Computed values

| Crystal | Space group | Method | Volume [Å³/atom] |
|---|---|---|---|
| PbCrAsO6 | P312 | r²SCAN+U | 12.4 |
| NaCu3F8 | P-1 | DFT (r2SCAN) | 11.6 |
| Na$_3$Sr(O$_2$)$_4$ | Fmmm | DFT (r2SCAN) | 13.4 |
| Tl2BiF5 | Immm | DFT (r2SCAN) | 21.1 |
| La$_2$NiGa$_2$ | C2/m | DFT (r2SCAN) | 24.0 |
| CoZn$_5$ | Cmmm | DFT (r2SCAN) | 13.1 |
| NbFe4Co | F-43m | DFT (r2SCAN) | 12.6 |
| YScCu$_{10}$ | Pmmm | DFT (r2SCAN) | 14.1 |
| Na2Mn2Cl7 | C2/m | r²SCAN+U+rVV10 | 26.8 |
| CaLaIrGa | Amm2 | DFT (r2SCAN) | 24.9 |
| Sr2CaAu4Ga3 | P-4m2 | DFT (r2SCAN) | 23.2 |
| silver(II) sulfate | Pnma | DFT (r2SCAN) | 13.5 |
| Y$_2$ScPtAu$_2$In$_3$ | Amm2 | DFT (r2SCAN) | 21.7 |
| YRhGa | Pnma | DFT (r2SCAN) | 19.0 |
| NaNiRhCl$_6$ | P-31c | r²SCAN+U | 22.2 |
| Sr2ScPd4Ga3 | P-4m2 | DFT (r2SCAN) | 20.6 |